V2N (P-31m), Pd on N's site, the lowest of the inequivalent sites by DFT (r2SCAN) → QTAIM atomic charge q(Pd) -1.48 e, Pd site moment, m(Pd) 0 μB, relaxation volume 14.3 Å3, minimum Pd-V distance 2.21 Å
W (wolfram) (No. 223), palladium diffusion by exchange with a vacancy, on W's site, paired with a vacancy of W by DFT (r2SCAN) → net atomic charge of Pd from Bader analysis, lowest-energy state -1.04 e, m_Pd, lowest-energy state 0 μB, ΔV_rel (ground state) -8.4 Å3, shortest Pd-W distance in the lowest-energy state 2.78 Å
NbC (columbium carbide) (No. 225), Pd_C defect by DFT (r2SCAN) → QTAIM atomic charge q(Pd) -1.02 e, Pd site moment, m(Pd) 0 μB, relaxation volume 12.6 Å3, minimum Pd-Nb distance 2.49 Å, minimum Pd-C distance 3.18 Å
AlMo3 (No. 223), Pd_Al defect by DFT (r2SCAN) → QTAIM atomic charge q(Pd) -0.97 e, Pd site moment, m(Pd) 0 μB, relaxation volume 1.4 Å3, minimum Pd-Mo distance 2.77 Å
Mo2C (molybdenum hemicarbide) (No. 60), palladium diffusion by exchange with a vacancy, on Mo's site, paired with a vacancy of Mo, axes a < c < b by DFT (r2SCAN) → Bader atomic charge of palladium in the transition-state configuration -0.09 e, local magnetic moment on Pd in the transition state 0 μB, saddle-point relaxation volume -1.7 Å3, d_min(Pd-C) at the TS 2.12 Å